[r2SCAN] LaZr₂NbO₈ (C2, monoclinic), neutral O vacancy (3-fold site), simulation box of 24 atoms: computed width of the largest electronic gap close to E_F = 2.655 eV, computed HOMO-LUMO gap = 0.372 eV
[CAM-B3LYP] 1T-HfSe2 (P-3m1): computed width of the largest electronic gap close to E_F = 3.730 eV, computed HOMO-LUMO gap = 3.730 eV; vs measured: band gap 1.13 eV (n-type)
[PBEsol] SrS3 (P-421m): second-order elastic constant C13 = 22.28 GPa, second-order elastic constant C33 = 82.02 GPa, second-order elastic constant C44 = 29.86 GPa, isotropic Poisson ratio (VRH) = 0.234, polycrystalline longitudinal sound velocity = 4.928 km/s, polycrystalline transverse sound velocity = 2.906 km/s
[GAM] PuCoAl (P6̄2m, hexagonal), In dopant on an Al site, In doping level: 16.7% (remark: doubtful): density of states within about 0.4 eV of the Fermi energy = 2.111 states/eV per atom, spin polarization near the Fermi level = 70.37 %, total magnetization of the cell = 28.73 Bohr magnetons, maximum local spin moment = 5.327 Bohr magnetons